At the PBE+U level, Li<sub>5</sub>V<sub>8</sub>O<sub>16</sub> (space group P-1, No. 2) shows a ΔH<sub>f</sub> of -2.46 eV/atom.
According to LDA, Sc<sub>7</sub>AlN<sub>8</sub> (space group Fmm2, No. 42) has a m<sub>h</sub>* (harmonic average over directions) of 0.363 m_0.